{"formula": "gaseous SO2Cl2", "case": "name: sulfuryl chloride", "xc": "binary-encounter-Bethe (BEB) theory on G0W0 levels//ωB97X-D3(BJ)", "remark": "not checked against measurements", "total ionisation cross section σ_ion for 200 eV electrons [Å²]": 9.36, "total ionisation cross section σ_ion for 500 eV electrons [Å²]": 5.63, "total ionisation cross section σ_ion for 1000 eV electrons [Å²]": 3.44}
{"formula": "hafnium carbide", "sg": "#225", "case": "Sb in solid solution, Δμi ≤ 0 and vacancy E_f ≥ 0 as the only bounds on the rich limits, no limits from other compounds", "xc": "PBEsol on r2SCAN geometries", "remark": "the same calculation in r2SCAN missed its lab check; this route is in doubt", "equilibrium activation energy Q for diffusion via Hf vacancies in the Hf-rich limit, measured from its lowest-energy site [eV]": 12.61, "activation energy for Hf-vacancy-mediated diffusion at equilibrium under C-rich conditions, referenced to the most stable site [eV]": 10.22}
{"formula": "α-aluminum oxide", "sg": "#167", "case": "Mg–N defect pair (Mg_Al–N_O), charge +3, C1 symmetry, local vibrational mode: the 2nd highest of 2, an asymmetric O-N-O stretch", "xc": "r2SCAN", "remark": "its lab check passed, but had no case like this", "harmonic vibrational frequency [cm^-1]": 961, "harmonic wavenumber after ¹⁴N → ¹⁵N isotopic substitution at the defect N atom [cm^-1]": 945}
{"formula": "H-covered Si(110) with one adatom bound to each topmost Si", "case": "etch step (*Si)(*SiH)SiI2 → the surface without it + SiI2(g) (SiI2 leaving; once the site has reacted with 1 HI), periodic slab with a lateral area of 1.25 nm²", "xc": "RPBE//r2SCAN+rVV10", "remark": "not checked against measurements", "reaction energy with the products still on the surface, before desorption [eV]": -0.29}
{"formula": "reconstructed bare m-HfO₂ (001), with O swapped for 2 F at 2.8 nm⁻²", "case": "recoil ejection of Hf from the surface, surface-normal outward recoil, Er = 17.24 eV, Hf with 4 Hf-O / 2 Hf-F bonds to the surface, 1.21 Å below the topmost atom, lateral cell 1.06 nm², 0 K, one trajectory", "xc": "r2SCAN molecular dynamics", "net potential-energy increase ΔEp after 145.09 fs [eV]": 11.37, "net potential-energy increase ΔEp after 188.08 fs [eV]": 11.95}
{"formula": "bare RuAl(110)", "case": "ordered monolayer of the thiol C6HF5S (R-SH → RS* + ½ H2, R = pentafluorophenyl), 3.99 molecules per nm², 2 per cell", "xc": "rev-vdW-DF2", "remark": "this kind of calculation missed its lab check; r2SCAN+rVV10's magnetism here may be an artefact; a packing with broken molecules is lower, so the layer may not last", "height of the monolayer's topmost atom above that of the uncoated surface, excluding hydrogen atoms [Å]": 7.0}
{"formula": "solid Ir(C5Me5)(cod)", "case": "molecular crystal, space group P21/c, 4 formula units per primitive cell, hypothetical packing copied from the Co analogue", "xc": "r2SCAN+rVV10//rev-vdW-DF2", "remark": "the same calculation in rev-vdW-DF2 missed its lab check on differences between like compounds", "molar enthalpy of sublimation at T = 298 K [kJ mol⁻¹]": 112.7}
{"formula": "amorphous oxide of In and Zn in the atomic ratio 1:3", "case": "Zn atom (bonded to 4 O; to 5 O without the defect; 3.82 Å from the defect) at an O vacancy (charge 0; the missing O was bonded to 4 Zn; nearest metals Zn at 1.2 Å, Zn at 1.5 Å, Zn at 2.6 Å, Zn at 3.0 Å and Zn at 3.0 Å)", "xc": "HSE06 on r2SCAN geometries", "remark": "such values missed their lab check; a learned potential made the glass; it may ionize in a larger cell; includes a lasting rearrangement of the glass", "⁶⁷Zn quadrupole coupling constant (C_Q) [MHz]": -23.5}
{"formula": "fluorinated bixbyite In₂O₃(111), F areal density 3.4 × 10¹⁴ cm⁻²", "case": "ligand transfer F* + AlCl(CH3)2 → CH3* + AlFCl(CH3), which hands CH3 to a top In atom (originally bonded to 3 O and 3 F; already with 2 CH3 in place of as many F; already 2.7 Å from its original site), lateral cell area of 1.78 nm²", "xc": "ωB97M-V//r2SCAN+rVV10", "remark": "r2SCAN+rVV10 missed its lab check on barriers; other bonds change too; the barrier may be largely the molecule's release from another site; the reagent may bind far more strongly at the surface's O", "overall energy barrier, desorption included (largest energy rise from any state to any later state) [eV]": 2.38}
{"formula": "β-Si3N4(0001) with 6.0 NH2 and 6.0 NH per nm²", "case": "reaction N-H* + N-Ta(NH2)4* → (N)2Ta(NH2)3* + NH3 (condensation; following N-H* + TaCl5 → N-TaCl4* + HCl and then N-TaCl4* + NH3 → N-TaCl3(NH2)* + HCl and then N-TaCl3(NH2)* + NH3 → N-TaCl2(NH2)2* + HCl and then N-TaCl2(NH2)2* + NH3 → N-TaCl(NH2)3* + HCl and then N-TaCl(NH2)3* + NH3 → N-Ta(NH2)4* + HCl; the grafted Ta is bonded to one NH of the surface), 1.50 nm² cell", "xc": "transition-state theory on HSE06-D3(BJ)//r2SCAN+rVV10", "remark": "not checked against measurements; may be largely strain", "log₁₀(k/s⁻¹) for barrier crossing at 100 °C": -4.3, "log₁₀(k/s⁻¹) for barrier crossing at 200 °C": -1.1, "log₁₀(k/s⁻¹) for barrier crossing at 300 °C": 1.0, "log₁₀(k/s⁻¹) for barrier crossing at 400 °C": 2.4}
{"formula": "hexagonal lanthana", "sg": "#164", "case": "Ti-on-La substitution, charge -1, atom: O with 1 Ti at 1.99 Å and 5 La at 2.67 to 3.13 Å, 2.0 Å from the defect", "xc": "r2SCAN", "remark": "the ground state's spin is unsure", "ground-state partial charge on oxygen from Bader analysis [e]": -1.40, "O Bader charge variation ΔQ with respect to the perfect lattice [e]": 0.04}
{"formula": "m-zirconium dioxide", "case": "As-on-O substitution, at the O site with 3 Zr neighbors (average distance 2.09 Å), spin moment 1 μB in the 0 charge state and 0 μB in the -1 charge state", "xc": "DD-r2SCAN", "remark": "it has rearranged away from the named sites; one charge is never the lowest (negative U); such values missed their lab check", "vertical emission energy for radiative capture of an electron by the defect in charge state 0 [eV]": 1.32, "vertical photoionization energy for electron emission from charge state -1 [eV]": 3.14}
{"formula": "transition state of the gas-phase ligand exchange Mo(CH2CHCH2)Cp(CO)2 + BCl3 → MoCpCl(CO)2 + BCl2CH2CHCH2", "case": "spin multiplicity 1, reaction step 1/2", "xc": "ωB97X-D3(BJ)", "imaginary frequency magnitude [cm^-1]": 193, "sum of Hirshfeld charges on the atoms of the first reactant [e]": 0.50}
{"formula": "lithium diffusion in bulk face-centered cubic rhodium", "xc": "PBEsol", "remark": "the same calculation in r2SCAN missed its lab check", "activation energy of diffusion, Ea, with any defect formation energy included [eV]": 3.78}
{"formula": "SiH₂I₂ on silicon-terminated CoSi₂(111) with a pre-existing acetylacetonate (acac) coverage of 3.4 per nm²", "case": "1.49 nm² cell, acac: acetylacetonate", "xc": "optB88-vdW//rev-vdW-DF2", "remark": "the same calculation in rev-vdW-DF2 missed its lab check on clean surfaces; the surface itself rearranges; the layer rearranges into a lower form than its reference; the layer has a lower arrangement that the search missed", "surface binding energy of the adsorbate, Eb (negative if bound) [eV]": -0.44}
{"formula": "the reaction CH2C(O)CHC(CH2)O* → CH2C(O)CHC(CH)O* + H* on Ir(100)", "xc": "r2SCAN+rVV10//rev-vdW-DF2", "remark": "not checked against measurements", "energy of reaction with all species adsorbed separately [eV]": -0.11}
{"formula": "(101̄0) facet of LaCl₃", "case": "reaction La* + 3 Cl* + iPrOH(g) → La vacancy + LaCl2(OiPr)(g) + HCl(g) at a top La atom (originally bonded to 8 Cl), lateral cell area of 1.96 nm²", "xc": "ωB97M-V//r2SCAN+rVV10", "remark": "r2SCAN+rVV10 missed its lab check on which materials etch", "total reaction energy per atom removed [eV]": 5.84}
{"formula": "Ni2Al3", "sg": "P-3m1", "case": "Ar trapped at a vacancy of Ni, Ar next to 6 Al and 1 Ni, host Al displaced off the lattice sites, including the vacancy's formation, Ar taken from Ar gas, removed Ni referred to the pure element", "xc": "RPBE on rescaled r2SCAN geometries", "remark": "not checked against measurements", "dissolution energy neglecting zero-point vibrations [eV]": 7.11, "zero-point-corrected dissolution energy (zero-point term from r²SCAN) [eV]": 7.14}
{"formula": "H_i in a-In-Hf-O (In:Hf = 5:1)", "case": "155-atom model no. 3", "xc": "HSE06 (relaxed in HSE06) + transition-state theory with r2SCAN prefactors", "remark": "a learned potential made the glass; the activation energy is too high, to judge by measurements on In-Ga-Zn oxides", "activation energy of the defect's diffusivity at charge +1, 100 to 400 °C [eV]": 1.15, "common logarithm of the pre-exponential diffusion constant D₀ in cm² s⁻¹, charge state +1, 100 to 400 °C": -1.3}
{"formula": "hexagonal boron nitride", "case": "Be–vacancy defect pair (Be_B–V_N), at the measured lattice, charge +2, atom: N with 2 B at 1.39 to 1.44 Å and 1 Be at 1.57 Å, 1.6 Å from the defect", "xc": "HSE06 ΔSCF on r2SCAN geometries", "remark": "such values missed their lab check", "ΔBE(N 1s) vs. defect-free bulk [eV]": 0.21}
{"formula": "dissociation of adsorbed N₂O into NO* and N* on Ru(0001) carrying 0.6 p-cymene per nm²", "case": "1.59 nm² cell, cymene: p-cymene", "xc": "harmonic transition-state theory on rev-vdW-DF2", "remark": "this method missed its lab check on clean surfaces' barriers; any barrier to entering the layer is left out", "log10(sr) at 300 °C, with sr the reactive sticking coefficient without blocking by the layer": 0.0}
{"formula": "purple plague", "sg": "#225", "case": "vacancy-mediated Ti diffusion, replacing aluminum, with an aluminum-site vacancy as its partner", "xc": "r2SCAN", "remark": "not checked against measurements; activation energies built on it missed their lab check", "migration barrier in all three dimensions [eV]": 1.17, "E_saddle,max (solute hops) − E_min (solute–vacancy pair) [eV]": 1.00}
{"formula": "HZO", "sg": "#7", "case": "Ga–vacancy defect pair (Ga_Hf–V_O), polar orthorhombic phase, Hf and Zr in alternate (001) planes, charge 0, spin 1/2, on the O site with 2 Hf and 1 Zr at a mean 2.11 Å, about C1 symmetry, nucleus: O with 2 Zr at 2.09 to 2.21 Å, 1 Hf at 2.19 Å and 1 Ga at 2.27 Å, 2.27 Å from the atom with the most spin", "xc": "r2SCAN on HSE06 geometries", "remark": "this charge is never the stable one", "eQV_zz/h at the ¹⁷O nucleus [MHz]": -1.71, "site spin magnetisation (Voronoi-cell integration) [electrons]": 0.017}
{"formula": "single Bi atom adsorbed on clean RuO₂(110)", "case": "adsorbed without reacting with the surface", "xc": "PBEsol", "remark": "the same calculation in r2SCAN+rVV10 missed its lab check; the slab's magnetism may be an artefact", "adatom adsorption energy vs. free atom, sign chosen so that positive means bound [eV]": 2.73}